Simulation summary

## Ti2SeTe3, sheet, on the lattice of Mo2SeTe3
PBE results
remark: doubtful
electron work function: 4.94 eV

## ReMoS4, two-dimensional (2D) nanosheet
PBE results
electron work function: 4.46 eV

## TiSe2, two-dimensional (2D) nanosheet, lattice parameters set to TiS2 values
LDA results
electron work function: 5.66 eV

## SnGeBi4S8, two-dimensional (2D) nanosheet
PBE results
remark: doubtful
electron work function: 6.07 eV

## CoI2, two-dimensional (2D) nanosheet, lattice parameters set to FeI2 values
PBEsol results
electron work function: 4.71 eV

## TiWSe3Te, two-dimensional (2D) nanosheet, +1.5% equibiaxial in-plane strain
PBEsol results
remark: doubtful
electron work function: 5.54 eV

## GeSSe, sheet
LDA results
remark: doubtful
electron work function: 5.90 eV

## ordered CuSe0.5Te0.5, two-dimensional (2D) nanosheet
r²SCAN results
remark: doubtful
electron work function: 5.81 eV

## InAsS4, two-dimensional (2D) nanosheet, +2% equibiaxial in-plane strain
revPBE results
electron work function: 6.18 eV

## TaSSe, two-dimensional (2D) nanosheet
PBEsol results
remark: doubtful
electron work function: 5.01 eV

## ReSTe, sheet, on the lattice of NbSTe
PBEsol results
remark: doubtful
electron work function: 3.58 eV

## MnPTe3, sheet
PBEsol results
electron work function: 4.31 eV

## CrAsSe4, two-dimensional (2D) nanosheet
LDA results
electron work function: 5.65 eV

## GaSb, two-dimensional (2D) nanosheet
PBEsol results
remark: doubtful
electron work function: 5.06 eV

## TiZrS2Se2, two-dimensional (2D) nanosheet, ε_xx = +2%, other strain components zero, x ∥ shortest lattice vector
PBEsol results
electron work function: 5.46 eV

## GeTe2, two-dimensional (2D) nanosheet
PBE results
electron work function: 4.26 eV

## C, two-dimensional (2D) nanosheet, -1.2% equibiaxial in-plane strain
HSE06 results
remark: doubtful
electron work function: 4.19 eV

## Si, two-dimensional (2D) nanosheet
r²SCAN results
electron work function: 4.68 eV

## SnZrSe3Te, two-dimensional (2D) nanosheet, lattice parameters set to ZrTiSe3Te values
r²SCAN results
remark: doubtful
electron work function: 4.98 eV

## ordered FeS0.5Se0.5, two-dimensional (2D) nanosheet
PBE results
remark: doubtful: the k-mesh, or the interpolation on it, may be too coarse
electron work function: 4.52 eV

## SnTe2, sheet
r²SCAN results
electron work function: 5.37 eV

## SnTaS4, two-dimensional (2D) nanosheet
PBE results
electron work function: 5.94 eV

## ordered Ta0.5Nb0.5Te2, two-dimensional (2D) nanosheet
PBEsol results
electron work function: 5.04 eV

## FeI2, two-dimensional (2D) nanosheet, +1% equibiaxial in-plane strain
PBE results
remark: not the ground state
electron work function: 4.94 eV